Computed values

Formula; Symmetry; Case; Functional; Change in the relaxation volume on pairing [Å³]; Largest displacement of a host atom [Å]; Bader charge of Al [e]; Shortest Al-Rh distance [Å]; Displacement of Al off the lattice site [Å]
Rh (rhodium); Fm-3m; pair of Al atoms, each substituting for Rh,, 108-site supercell, pair separation 3.80 Å, lattice-site separation 3.81 Å, 4 common host neighbors; r²SCAN; 0.0; 0.02; 2.06; 2.68; 0.00